Simulation summary

| Crystal | Space group | Case | Method | Remark | Result |
|---|---|---|---|---|---|
| tetragonal Cu₂As | P4/nmm, tetragonal | r2SCAN structure | HSE06 + Boltzmann transport with a constant relaxation time | the same calculation in r2SCAN missed its lab check on Hall coefficients for a constant mean free path | ordinary Hall coefficient R_0 at 295 K in a weak field parallel to a (negative for electron-like carriers) 0.380 ×10⁻¹⁰ m³/C; ordinary part of the weak-field Hall coefficient at 295 K for H//c (R_H < 0 if electron-like) 1.26 ×10⁻¹⁰ m³/C; ordinary R_H at 295 K (low-field limit, directional average, negative if electron-like) 0.675 ×10⁻¹⁰ m³/C |
| hexagonal CaPd₅ | P6/mmm, hexagonal | r2SCAN structure | LAK + Boltzmann transport with a constant relaxation time | the same calculation in r2SCAN missed its lab check on Hall coefficients for a constant mean free path; the mean Hall coefficient's sign depends on the scattering that is assumed | ordinary Hall coefficient R_0 at 295 K in a weak field parallel to a (negative for electron-like carriers) -1.64 ×10⁻¹⁰ m³/C; ordinary part of the weak-field Hall coefficient at 295 K for H//c (R_H < 0 if electron-like) 0.203 ×10⁻¹⁰ m³/C; ordinary R_H at 295 K (low-field limit, directional average, negative if electron-like) -1.02 ×10⁻¹⁰ m³/C |
| orthorhombic RuB₂ | - | r2SCAN structure, axes a < c < b | HSE06 + Boltzmann transport with a constant mean free path | the same calculation in r2SCAN missed its lab check; a component's sign depends on the scattering that is assumed | ordinary Hall coefficient R_0 at 295 K in a weak field parallel to a (negative for electron-like carriers) -3.69 ×10⁻¹⁰ m³/C; weak-field ordinary Hall coefficient at 295 K with the magnetic field along the b axis 1.32 ×10⁻¹⁰ m³/C; ordinary part of the weak-field Hall coefficient at 295 K for H//c (R_H < 0 if electron-like) 6.99 ×10⁻¹⁰ m³/C; ordinary R_H at 295 K (low-field limit, directional average, negative if electron-like) 1.54 ×10⁻¹⁰ m³/C |
| cubic Laves phase Al₂Sc | - | r2SCAN structure | HSE06 + Boltzmann transport with a constant mean free path | the same calculation in r2SCAN missed its lab check | low-field ordinary Hall constant at 295 K (positive if hole-like) 3.01 ×10⁻¹⁰ m³/C |
| AlB2-type VB₂ | - | r2SCAN structure | LAK + Boltzmann transport with a constant relaxation time | the same calculation in r2SCAN missed its lab check on Hall coefficients for a constant mean free path | ordinary Hall coefficient R_0 at 295 K in a weak field parallel to a (negative for electron-like carriers) -1.12 ×10⁻¹⁰ m³/C; ordinary part of the weak-field Hall coefficient at 295 K for H//c (R_H < 0 if electron-like) -1.09 ×10⁻¹⁰ m³/C; ordinary R_H at 295 K (low-field limit, directional average, negative if electron-like) -1.11 ×10⁻¹⁰ m³/C |
| tetragonal LaIrP | I4₁md, tetragonal | r2SCAN structure | r2SCAN + spin-orbit coupling + Boltzmann transport with a constant relaxation time | the same calculation in r2SCAN missed its lab check on Hall coefficients for a constant mean free path; a component's sign depends on the scattering that is assumed | ordinary Hall coefficient R_0 at 295 K in a weak field parallel to a (negative for electron-like carriers) 2.56 ×10⁻¹⁰ m³/C; ordinary part of the weak-field Hall coefficient at 295 K for H//c (R_H < 0 if electron-like) -0.866 ×10⁻¹⁰ m³/C; ordinary R_H at 295 K (low-field limit, directional average, negative if electron-like) 1.42 ×10⁻¹⁰ m³/C |
| orthorhombic Lu₅Au₂Te₂ | Cmce, orthorhombic | r2SCAN structure, axes b < c < a | r2SCAN + spin-orbit coupling + Boltzmann transport with a constant mean free path | the same calculation in r2SCAN missed its lab check; without dispersion, so weakly bound layers or chains may lie too far apart; so anisotropic that a polycrystal's value can lie far from the mean | ordinary Hall coefficient R_0 at 295 K in a weak field parallel to a (negative for electron-like carriers) 3.82 ×10⁻¹⁰ m³/C; weak-field ordinary Hall coefficient at 295 K with the magnetic field along the b axis -21.9 ×10⁻¹⁰ m³/C; ordinary part of the weak-field Hall coefficient at 295 K for H//c (R_H < 0 if electron-like) 3.09 ×10⁻¹⁰ m³/C; ordinary R_H at 295 K (low-field limit, directional average, negative if electron-like) -4.98 ×10⁻¹⁰ m³/C |
| Pd7P3 | R-3 | r2SCAN structure | PBEsol + Boltzmann transport with a constant mean free path | the same calculation in r2SCAN missed its lab check; the mean Hall coefficient's sign depends on the scattering that is assumed | ordinary Hall coefficient R_0 at 295 K in a weak field parallel to a (negative for electron-like carriers) 0.083 ×10⁻¹⁰ m³/C; ordinary part of the weak-field Hall coefficient at 295 K for H//c (R_H < 0 if electron-like) 2.89 ×10⁻¹⁰ m³/C; ordinary R_H at 295 K (low-field limit, directional average, negative if electron-like) 1.02 ×10⁻¹⁰ m³/C |
| cubic Y₄RuCd | F4̄3m, cubic | r2SCAN structure | r2SCAN + spin-orbit coupling + Boltzmann transport with a constant relaxation time | the same calculation in r2SCAN missed its lab check on Hall coefficients for a constant mean free path | low-field ordinary Hall constant at 295 K (positive if hole-like) 4.83 ×10⁻¹⁰ m³/C |
| cubic Cu₄Al | P2₁3, cubic | r2SCAN structure | r2SCAN + Boltzmann transport with a constant relaxation time | this method missed its lab check on Hall coefficients for a constant mean free path; the mean Hall coefficient's sign depends on the scattering that is assumed | low-field ordinary Hall constant at 295 K (positive if hole-like) -1.32 ×10⁻¹⁰ m³/C |
| orthorhombic CaAu₂ | Imma, orthorhombic | r2SCAN structure, axes a < b < c | PBEsol + Boltzmann transport with a constant mean free path | the same calculation in r2SCAN missed its lab check | ordinary Hall coefficient R_0 at 295 K in a weak field parallel to a (negative for electron-like carriers) -6.02 ×10⁻¹⁰ m³/C; weak-field ordinary Hall coefficient at 295 K with the magnetic field along the b axis -2.39 ×10⁻¹⁰ m³/C; ordinary part of the weak-field Hall coefficient at 295 K for H//c (R_H < 0 if electron-like) -3.34 ×10⁻¹⁰ m³/C; ordinary R_H at 295 K (low-field limit, directional average, negative if electron-like) -3.92 ×10⁻¹⁰ m³/C |
| orthorhombic Ba₃Pt₄Al₄ | Cmcm, orthorhombic | r2SCAN structure, axes b < a < c | PBEsol + Boltzmann transport with a constant relaxation time | the same calculation in r2SCAN missed its lab check on Hall coefficients for a constant mean free path | ordinary Hall coefficient R_0 at 295 K in a weak field parallel to a (negative for electron-like carriers) -8.47 ×10⁻¹⁰ m³/C; weak-field ordinary Hall coefficient at 295 K with the magnetic field along the b axis -11.1 ×10⁻¹⁰ m³/C; ordinary part of the weak-field Hall coefficient at 295 K for H//c (R_H < 0 if electron-like) 3.77 ×10⁻¹⁰ m³/C; ordinary R_H at 295 K (low-field limit, directional average, negative if electron-like) -5.28 ×10⁻¹⁰ m³/C |
| cubic HfSn | P2₁3, cubic | r2SCAN structure | r2SCAN + spin-orbit coupling + Boltzmann transport with a constant relaxation time | the same calculation in r2SCAN missed its lab check on Hall coefficients for a constant mean free path; the lattice has imaginary phonons at 295 K in one or more functionals | low-field ordinary Hall constant at 295 K (positive if hole-like) 1.45 ×10⁻¹⁰ m³/C |
| Y5Ir3 | P63/mcm | r2SCAN structure | HSE06 + Boltzmann transport with a constant relaxation time | the same calculation in r2SCAN missed its lab check on Hall coefficients for a constant mean free path; the structure isn't fully relaxed; the mean Hall coefficient's sign depends on the scattering that is assumed | ordinary Hall coefficient R_0 at 295 K in a weak field parallel to a (negative for electron-like carriers) 0.977 ×10⁻¹⁰ m³/C; ordinary part of the weak-field Hall coefficient at 295 K for H//c (R_H < 0 if electron-like) -2.14 ×10⁻¹⁰ m³/C; ordinary R_H at 295 K (low-field limit, directional average, negative if electron-like) -0.063 ×10⁻¹⁰ m³/C |
| hexagonal Sc₅Si₃ | P6₃/mcm, hexagonal | r2SCAN structure | LAK + Boltzmann transport with a constant mean free path | the same calculation in r2SCAN missed its lab check | ordinary Hall coefficient R_0 at 295 K in a weak field parallel to a (negative for electron-like carriers) -3.64 ×10⁻¹⁰ m³/C; ordinary part of the weak-field Hall coefficient at 295 K for H//c (R_H < 0 if electron-like) -18.8 ×10⁻¹⁰ m³/C; ordinary R_H at 295 K (low-field limit, directional average, negative if electron-like) -8.68 ×10⁻¹⁰ m³/C |
| orthorhombic SrHg₂ | Imma, orthorhombic | r2SCAN structure, axes a < b < c | PBEsol + Boltzmann transport with a constant relaxation time | the same calculation in r2SCAN missed its lab check on Hall coefficients for a constant mean free path; a component's sign depends on the scattering that is assumed | ordinary Hall coefficient R_0 at 295 K in a weak field parallel to a (negative for electron-like carriers) 2.53 ×10⁻¹⁰ m³/C; weak-field ordinary Hall coefficient at 295 K with the magnetic field along the b axis 14.5 ×10⁻¹⁰ m³/C; ordinary part of the weak-field Hall coefficient at 295 K for H//c (R_H < 0 if electron-like) 0.822 ×10⁻¹⁰ m³/C; ordinary R_H at 295 K (low-field limit, directional average, negative if electron-like) 5.95 ×10⁻¹⁰ m³/C |
| NiAs-type NiBi | - | - | r2SCAN + Boltzmann transport with electron-phonon scattering | this method missed its lab check on Hall coefficients for a constant mean free path | ordinary Hall coefficient R_0 at 295 K in a weak field parallel to a (negative for electron-like carriers) -0.793 ×10⁻¹⁰ m³/C; ordinary part of the weak-field Hall coefficient at 295 K for H//c (R_H < 0 if electron-like) -1.80 ×10⁻¹⁰ m³/C; ordinary R_H at 295 K (low-field limit, directional average, negative if electron-like) -1.13 ×10⁻¹⁰ m³/C; μ_Hall (295 K, e-ph scattering only, from direction-averaged quantities) 11 cm2/V·s |
| tetragonal La₃Ga₄Cl | I4/mcm, tetragonal | r2SCAN structure | r2SCAN + spin-orbit coupling + Boltzmann transport with a constant mean free path | the same calculation in r2SCAN missed its lab check; the mean Hall coefficient's sign depends on the scattering that is assumed | ordinary Hall coefficient R_0 at 295 K in a weak field parallel to a (negative for electron-like carriers) -7.09 ×10⁻¹⁰ m³/C; ordinary part of the weak-field Hall coefficient at 295 K for H//c (R_H < 0 if electron-like) 6.08 ×10⁻¹⁰ m³/C; ordinary R_H at 295 K (low-field limit, directional average, negative if electron-like) -2.70 ×10⁻¹⁰ m³/C |
| orthorhombic CoB | Pnma, orthorhombic | r2SCAN structure, axes b < c < a | PBEsol + Boltzmann transport with a constant mean free path | the same calculation in r2SCAN missed its lab check; it has a gap, or nearly one, in some functional, so may be no metal | ordinary Hall coefficient R_0 at 295 K in a weak field parallel to a (negative for electron-like carriers) 0.530 ×10⁻¹⁰ m³/C; weak-field ordinary Hall coefficient at 295 K with the magnetic field along the b axis -26.2 ×10⁻¹⁰ m³/C; ordinary part of the weak-field Hall coefficient at 295 K for H//c (R_H < 0 if electron-like) 32.3 ×10⁻¹⁰ m³/C; ordinary R_H at 295 K (low-field limit, directional average, negative if electron-like) 2.24 ×10⁻¹⁰ m³/C |
| D022-TiGa₃ | - | - | RPBE + Boltzmann transport with electron-phonon scattering | the same calculation in r2SCAN missed its lab check on Hall coefficients for a constant mean free path | ordinary Hall coefficient R_0 at 295 K in a weak field parallel to a (negative for electron-like carriers) -0.162 ×10⁻¹⁰ m³/C; ordinary part of the weak-field Hall coefficient at 295 K for H//c (R_H < 0 if electron-like) 1.69 ×10⁻¹⁰ m³/C; ordinary R_H at 295 K (low-field limit, directional average, negative if electron-like) 0.454 ×10⁻¹⁰ m³/C; μ_Hall (295 K, e-ph scattering only, from direction-averaged quantities) 3.3 cm2/V·s |
| hexagonal PbTa₃S₆ | P6₃/mcm, hexagonal | r2SCAN structure | HSE06 + Boltzmann transport with a constant mean free path | the same calculation in r2SCAN missed its lab check; so anisotropic that a polycrystal's value can lie far from the mean | ordinary Hall coefficient R_0 at 295 K in a weak field parallel to a (negative for electron-like carriers) 9.19 ×10⁻¹⁰ m³/C; ordinary part of the weak-field Hall coefficient at 295 K for H//c (R_H < 0 if electron-like) 16.3 ×10⁻¹⁰ m³/C; ordinary R_H at 295 K (low-field limit, directional average, negative if electron-like) 11.5 ×10⁻¹⁰ m³/C |
| hexagonal BaCuP | P6₃/mmc, hexagonal | r2SCAN structure | r2SCAN + Boltzmann transport with a constant relaxation time | this method missed its lab check on Hall coefficients for a constant mean free path; the mean Hall coefficient's sign depends on the scattering that is assumed; so anisotropic that a polycrystal's value can lie far from the mean | ordinary Hall coefficient R_0 at 295 K in a weak field parallel to a (negative for electron-like carriers) -37.8 ×10⁻¹⁰ m³/C; ordinary part of the weak-field Hall coefficient at 295 K for H//c (R_H < 0 if electron-like) 80.6 ×10⁻¹⁰ m³/C; ordinary R_H at 295 K (low-field limit, directional average, negative if electron-like) 1.68 ×10⁻¹⁰ m³/C |
| ScPd | Pm-3m | - | PBEsol + Boltzmann transport with electron-phonon scattering | the same calculation in r2SCAN missed its lab check on Hall coefficients for a constant mean free path | low-field ordinary Hall constant at 295 K (positive if hole-like) -0.386 ×10⁻¹⁰ m³/C; lattice-scattering-limited Hall mobility at 295 K 3.3 cm2/V·s |
| hexagonal LaAuSn | P6₃mc, hexagonal | r2SCAN structure | r2SCAN + spin-orbit coupling + Boltzmann transport with a constant mean free path | the same calculation in r2SCAN missed its lab check; its Fermi surface is small, so slight doping could change this greatly | ordinary Hall coefficient R_0 at 295 K in a weak field parallel to a (negative for electron-like carriers) -35.4 ×10⁻¹⁰ m³/C; ordinary part of the weak-field Hall coefficient at 295 K for H//c (R_H < 0 if electron-like) 239 ×10⁻¹⁰ m³/C; ordinary R_H at 295 K (low-field limit, directional average, negative if electron-like) 56.2 ×10⁻¹⁰ m³/C |
| orthorhombic MoCoB | Pnma, orthorhombic | r2SCAN structure, axes b < a < c | PBEsol + Boltzmann transport with a constant mean free path | the same calculation in r2SCAN missed its lab check | ordinary Hall coefficient R_0 at 295 K in a weak field parallel to a (negative for electron-like carriers) 8.18 ×10⁻¹⁰ m³/C; weak-field ordinary Hall coefficient at 295 K with the magnetic field along the b axis 9.49 ×10⁻¹⁰ m³/C; ordinary part of the weak-field Hall coefficient at 295 K for H//c (R_H < 0 if electron-like) 0.080 ×10⁻¹⁰ m³/C; ordinary R_H at 295 K (low-field limit, directional average, negative if electron-like) 5.92 ×10⁻¹⁰ m³/C |
| triclinic Hf₃Ni₇ | P1̄, triclinic | r2SCAN structure, axes a < b < c | LAK + Boltzmann transport with a constant relaxation time | the same calculation in r2SCAN missed its lab check on Hall coefficients for a constant mean free path | ordinary R_H at 295 K (low-field limit, directional average, negative if electron-like) 4.10 ×10⁻¹⁰ m³/C |
| cubic BaHg | Pm3̄m, cubic | - | r2SCAN + Boltzmann transport with electron-phonon scattering | this method missed its lab check on Hall coefficients for a constant mean free path | low-field ordinary Hall constant at 295 K (positive if hole-like) 0.235 ×10⁻¹⁰ m³/C; lattice-scattering-limited Hall mobility at 295 K 1.0 cm2/V·s |
| 1T-TiTe2 | P-3m1 | r2SCAN structure | LAK + Boltzmann transport with a constant mean free path | the same calculation in r2SCAN missed its lab check; without dispersion, so weakly bound layers or chains may lie too far apart; the lattice has imaginary phonons at 295 K in one or more functionals; the mean Hall coefficient's sign depends on the scattering that is assumed; so anisotropic that a polycrystal's value can lie far from the mean | ordinary Hall coefficient R_0 at 295 K in a weak field parallel to a (negative for electron-like carriers) -41.8 ×10⁻¹⁰ m³/C; ordinary part of the weak-field Hall coefficient at 295 K for H//c (R_H < 0 if electron-like) 1.23 ×10⁻¹⁰ m³/C; ordinary R_H at 295 K (low-field limit, directional average, negative if electron-like) -27.4 ×10⁻¹⁰ m³/C |
| orthorhombic Ca₂Pd₂Cd | Immm, orthorhombic | r2SCAN structure, axes a < b < c | HSE06 + Boltzmann transport with a constant relaxation time | the same calculation in r2SCAN missed its lab check on Hall coefficients for a constant mean free path | ordinary Hall coefficient R_0 at 295 K in a weak field parallel to a (negative for electron-like carriers) -1.53 ×10⁻¹⁰ m³/C; weak-field ordinary Hall coefficient at 295 K with the magnetic field along the b axis -1.21 ×10⁻¹⁰ m³/C; ordinary part of the weak-field Hall coefficient at 295 K for H//c (R_H < 0 if electron-like) -1.70 ×10⁻¹⁰ m³/C; ordinary R_H at 295 K (low-field limit, directional average, negative if electron-like) -1.48 ×10⁻¹⁰ m³/C |
| orthorhombic Pd₃B | Pnma, orthorhombic | r2SCAN structure, axes c < a < b | LAK + Boltzmann transport with a constant relaxation time | the same calculation in r2SCAN missed its lab check on Hall coefficients for a constant mean free path | ordinary Hall coefficient R_0 at 295 K in a weak field parallel to a (negative for electron-like carriers) 0.376 ×10⁻¹⁰ m³/C; weak-field ordinary Hall coefficient at 295 K with the magnetic field along the b axis 0.478 ×10⁻¹⁰ m³/C; ordinary part of the weak-field Hall coefficient at 295 K for H//c (R_H < 0 if electron-like) -4.48 ×10⁻¹⁰ m³/C; ordinary R_H at 295 K (low-field limit, directional average, negative if electron-like) -1.21 ×10⁻¹⁰ m³/C |
| CsCl-type RhGa | - | r2SCAN structure | r2SCAN + Boltzmann transport with a constant mean free path | this method missed its lab check; the mean Hall coefficient's sign depends on the scattering that is assumed | low-field ordinary Hall constant at 295 K (positive if hole-like) -2.21 ×10⁻¹⁰ m³/C |
| D024 ZrPd₃ | - | r2SCAN structure | r2SCAN + spin-orbit coupling + Boltzmann transport with a constant relaxation time | the same calculation in r2SCAN missed its lab check on Hall coefficients for a constant mean free path; a component's sign depends on the scattering that is assumed | ordinary Hall coefficient R_0 at 295 K in a weak field parallel to a (negative for electron-like carriers) 10.8 ×10⁻¹⁰ m³/C; ordinary part of the weak-field Hall coefficient at 295 K for H//c (R_H < 0 if electron-like) 27.4 ×10⁻¹⁰ m³/C; ordinary R_H at 295 K (low-field limit, directional average, negative if electron-like) 16.3 ×10⁻¹⁰ m³/C |